Calculations on trigonal AlSiTe3 (space group P-31m) with GW (G0W0 from r2SCAN) yield a calculated minimum direct energy gap of 2.13 eV, a QP weight at the VBM of 0.77, a quasiparticle renormalization factor Z at the CBM of 0.79, a calculated band-gap energy (incl. SOC) of 1.78 eV and a calculated SOC-corrected minimum direct gap of 1.95 eV.
Calculations on triclinic Ca2CrN3 (space group P-1) with GW (G0W0 from r2SCAN) yield a calculated minimum direct energy gap of 1.88 eV, a QP weight at the VBM of 0.71 and a quasiparticle renormalization factor Z at the CBM of 0.73.
With HSE06 hybrid DFT, we obtain for monoclinic Na2Pb3PuSe6 (space group C2/m) a calculated minimum direct energy gap of 1.00 eV.
Calculations on trigonal TmCrTeO6 (space group P-31c) with HSE06 hybrid DFT (remark: 4f levels left out) yield a calculated minimum direct energy gap of 4.67 eV and a calculated band-gap energy (incl. SOC) of 4.47 eV.
Calculations on monoclinic Rb2NaFeO4 (space group C2) with HSE06 hybrid DFT yield a calculated minimum direct energy gap of 2.25 eV.
Calculations on triclinic Ba2SmMoO6 (space group P-1) with HSE06 hybrid DFT (remark: 4f levels left out) yield a calculated minimum direct energy gap of 1.29 eV.
With HSE06 hybrid DFT, we obtain for Bi2O3 (space group P42/nmc) a calculated minimum direct energy gap of 2.58 eV, a calculated band-gap energy (incl. SOC) of 2.30 eV and a calculated SOC-corrected minimum direct gap of 2.47 eV. Measurements on Bi2O3 (phase not stated) find a band gap of 2.8 eV (300 K, direct). Measurements on Bi2O3 (β, tetragonal, P-421c) find a band gap of 2.58 eV.
Calculations on monoclinic LuRhF7 (space group P21) with HSE06 hybrid DFT yield a calculated minimum direct energy gap of 2.32 eV.
Calculations on hexagonal ScZn3P3 (space group P63/mmc) with HSE06 hybrid DFT yield a calculated minimum direct energy gap of 1.39 eV and a calculated band-gap energy (incl. SOC) of 0.74 eV.
Calculations on orthorhombic Sr2AlSbTe5 (space group Cmc21) with HSE06 hybrid DFT yield a calculated minimum direct energy gap of 1.83 eV, a calculated band-gap energy (incl. SOC) of 1.37 eV and a calculated SOC-corrected minimum direct gap of 1.64 eV.
Calculations on cubic LaCu4In (space group F-43m) with HSE06 hybrid DFT yield a calculated minimum direct energy gap of 0.65 eV and a calculated band-gap energy (incl. SOC) of 0.31 eV.
With r2SCAN+U, we obtain for monoclinic MnZrO4 (space group P2/c) a calculated minimum direct energy gap of 2.11 eV.
Calculations on tetragonal Li2LaPrO2Te2 (space group P4mm) with HSE06 hybrid DFT (remark: 4f levels left out) yield a calculated minimum direct energy gap of 3.05 eV, a calculated band-gap energy (incl. SOC) of 2.48 eV and a calculated SOC-corrected minimum direct gap of 2.79 eV.
With HSE06 hybrid DFT, we obtain for tetragonal AgMn2InTe4 (space group I-42m) a calculated minimum direct energy gap of 2.13 eV and a calculated band-gap energy (incl. SOC) of 1.95 eV.
With HSE06 hybrid DFT, we obtain for CaScAlSiO6 (space group P21/c) a calculated minimum direct energy gap of 7.02 eV and a calculated band-gap energy (incl. SOC) of 6.95 eV.
Calculations on monoclinic RbAlS3 (space group Cc) with HSE06 hybrid DFT yield a calculated minimum direct energy gap of 3.67 eV and a calculated band-gap energy (incl. SOC) of 3.55 eV.
Calculations on monoclinic RaLuF5 (space group C2/c) with HSE06 hybrid DFT yield a calculated minimum direct energy gap of 9.01 eV, a calculated band-gap energy (incl. SOC) of 8.91 eV and a calculated SOC-corrected minimum direct gap of 8.93 eV.
Calculations on hexagonal Ca3Ge4 (space group P63/m) with HSE06 hybrid DFT yield a calculated minimum direct energy gap of 0.76 eV and a calculated band-gap energy (incl. SOC) of 0.70 eV.
With HSE06 hybrid DFT, we obtain for Cs3GeTe3 (space group C2/c) a calculated minimum direct energy gap of 1.93 eV, a calculated band-gap energy (incl. SOC) of 1.80 eV and a calculated SOC-corrected minimum direct gap of 1.80 eV.
Calculations on orthorhombic manganese sesquioxide (space group Pbca) with HSE06 hybrid DFT yield a calculated minimum direct energy gap of 1.55 eV. Experiment gives Mn2O3 (ζ, perovskite, P-1) a band gap of 0.45 eV (direct).
Calculations on monoclinic KPb2UCl8 (space group P2/m) with r2SCAN+U yield a calculated minimum direct energy gap of 1.59 eV and a calculated band-gap energy (incl. SOC) of 0.81 eV.
Calculations on orthorhombic Ba2BiAlTe5 (space group Cmc21) with HSE06 hybrid DFT yield a calculated minimum direct energy gap of 1.89 eV, a calculated band-gap energy (incl. SOC) of 1.34 eV and a calculated SOC-corrected minimum direct gap of 1.42 eV.
With HSE06 hybrid DFT, we obtain for AgTi2(AsO4)3 (space group R-3c) a calculated minimum direct energy gap of 3.56 eV and a calculated band-gap energy (incl. SOC) of 3.47 eV.
With r2SCAN+rVV10, we obtain for triclinic C17H17N3O4 (space group P1) a calculated minimum direct energy gap of 3.16 eV.